Calculated properties

formula  space group  case  functional  net moment [μB per atom]
CuSnF$_6$  R$\bar{3}$  -  DFT-r2SCAN  0.12
Ruddlesden–Popper K$_2$NiF$_4$  -  [100]–[001] shear strain: +3.38%  MS2  0.00
Y$_2$MnCoPb$_2$  P$\bar{4}$m2  -  DFT-r2SCAN  0.85
Na$_3$MnCPO$_7$  P2$_1$/m  -1.6% axial strain in the [010] direction  mBJ  0.38
VPtS$_2$Se$_2$  C2/m  +3% axial strain in the [001] direction  r²SCAN+rVV10  0.22
CeAuSn  P63mc  +2% uniaxial strain along [0001]  MS2  0.33
Mn$_2$FeVO$_6$  P4/mmm  -  DFT-PBEsol  1.25
HfCoSi  F-43m  -2.25% biaxial strain in the (110) plane  DFT (LDA)  0.06